Computed values

SevenNet-l3i5 (machine-learned potential) predicts that the neutral point defect Sb_As (site 1 of 4) in Ga3As2Sb (space group #8) (36-atom cell, from the pure elements) has a defect formation energy of 0.49 eV.
LDA gives a 2D sheet of SnSSe (space group #12) (1 layer) a cleavage energy of 0.23 J/m2.
GGA-PBE gives the (010) facet of BiSb3Se3Te3 (space group #8) (6.3 Å film) a theoretical band gap of 0.00 eV.
GGA-PBE gives the (11-20) facet of delafossite CuInO2 (space group #166) (8.4 Å film) a mean distance to the nearest neighbour of 1.922 Å, a distance between the film's outermost nuclei of 6.710 Å and a shortest distance between two atoms of 1.831 Å.
PET-MAD-S 1.6 (machine-learned potential) gives AlBN2 (space group #187) (remark: doubtful: it includes the strain energy of another functional's geometry) an energy of mixing from BN and AlN in the P-6m2 structure of 721.4 meV/atom.
GGA-PBE gives Au2CuSn3 (space group #164) a density of states within about 0.4 eV of the Fermi level of 0.342 states/eV per atom.
GGA-PBEsol predicts that B4N3As (space group P3m1) has a density of states within about 0.4 eV of the Fermi level of 0.153 states/eV per atom.
GGA-PBE predicts that Sn2SiGeO8 (space group #1) has an energy of formation of -1.72 eV/atom.
PET-OMat-S (machine-learned potential) predicts that the (010) surface of orthorhombic PtSi (space group Pnma) (9.1 Å film) has a surface energy of 1.39 J/m2.
LDA predicts that the (001) facet of Ruddlesden-Popper Ba2PbO4 (space group #139) (13.3 Å film) has an ionization energy of 3.85 eV.
GGA-PBEsol gives the (100) surface of AlB2N2P (space group Imm2) (5.1 Å film) an ionization energy of 5.24 eV.
HSE06@PBE gives a 2D sheet of γ-InSe (1 layer) a theoretical smallest direct gap of 2.371 eV. When bulk InSe (rhombohedral, R3m) is measured, the smallest direct gap is 1.35 eV.
PET-OMat-S (machine-learned potential) gives the neutral point defect Sb_Ga in InGaAsSb (space group #160) (52-atom cell, from the pure elements) a defect formation energy of 0.90 eV.
RPBE gives a neutral Cd vacancy in MgCdHgZnTe4 (space group I-4) (32-atom cell, from the pure elements) (remark: doubtful: it includes the strain energy of another functional's geometry) a defect formation energy of 1.65 eV.
GGA-PBE predicts that K4AgAuSb2 (space group C2/m) (remark: doubtful) has a mean electronic relative permittivity of 7.542 and a long-wavelength refractive index (mean over directions) of 2.746.
GGA-PBEsol predicts that the (110) facet of FeCu (space group #123) (8.7 Å film) has a surface energy of 2.17 J/m2.
PBE+U gives the (100) facet of TiO2(B) (11.6 Å film) (remark: doubtful: it includes the strain energy of another functional's geometry) a surface energy of 1.33 J/m2. In experiments on TiO2 (rutile, P42/mnm), the mean surface energy is 2.2 J/m² (calorimetry).
PBEsol+D3 gives the (110) facet of zincblende SiC (7.7 Å film, hydrogen-capped) an ionization energy of 5.14 eV.
HSE06@PBE gives ordered Ge0.5Si0.5C (space group #160) a theoretical smallest direct gap of 3.696 eV.
GGA-PBE gives the (001) surface of TiGe2O6 (space group C2) (17.3 Å film) an ionization energy of 8.30 eV.
GGA-PBEsol gives a (100) film of SrAl4 (about 9 Å thick, with La for the outermost Sr) (remark: doubtful) a density of states within about 0.2 eV of the Fermi level of 0.406 states/eV per atom.
GGA-PBEsol gives the point defect Sb_Si (site 4 of 5) in Ge7Si5 (space group #156) (1 in 15) a substitution energy of 0.78 eV.
GGA-PBE predicts that In4GaAlP6 (space group #8) has a density of 4.199 g/cm³, a mean distance to the nearest neighbour of 2.489 Å, a lattice constant a of 17.93 Å, a lattice constant b of 4.100 Å, a lattice constant c of 8.199 Å and a β of the conventional cell of 103.2 °.
r2SCAN+D3(BJ) gives ZrSn3Se2S6 (space group #12) a density of 4.630 g/cm³, a mean distance to the nearest neighbour of 2.592 Å, a lattice constant a of 12.83 Å, a lattice constant b of 7.402 Å, a lattice constant c of 6.025 Å and a β of the conventional cell of 90.57 °.
GGA-PBE gives the (100) facet of MgSiO3 (space group #12) (18.8 Å film) a theoretical band gap of 4.43 eV. In experiments on bulk MgSiO3 (enstatite, Pbca), the band gap is 8.8 eV (300 K, normal-incidence specular reflectance).
PBE+D3(BJ) predicts that the point defect Sb_Te in moncheite (PtTe2) (8.33% Sb) has a density of states within about 0.4 eV of the Fermi level of 0.343 states/eV per atom.
GGA-PBEsol predicts that the point defect Li_Au in CaAu2Cd (space group #225) (1 in 16) has a substitution energy of 0.27 eV.
GGA-PBEsol predicts that Ru2CuAl (space group #31) has an energy of formation of -0.08 eV/atom.
MACE-MPA-0 (machine-learned potential) predicts that the neutral point defect V_Zn in rocksalt ZnO (space group #225) (32-atom cell, Zn-rich) has a defect formation energy of 2.86 eV.
Stillinger-Weber (force field) gives ordered HgS0.5Se0.5 (space group #156) (remark: without LO-TO splitting) a top optical phonon of 339 cm-1.
PET-OMat-S (machine-learned potential) predicts that the neutral point defect V_Ge (next to 4 Ge) in ordered Ge0.75Si0.25 (space group #115) (32-atom cell, Ge-rich) has a defect formation energy of 2.52 eV.
HSE06 predicts that a sheet of BAs (space group P63/mmc) (1 layer) has an electron affinity of 4.02 eV.